Calculated properties

Ni5Al3 (space group Cmmm); SCAN+rVV10; density of states within about 0.4 eV of the Fermi level: 0.449 states/eV per atom